Calculated properties

r2SCAN gives the (31-1) facet of Sr₂Cu₂ZrSe₅ in C2/m (terminated by Cu over SrSe) an E_surf of 0.39 J/m².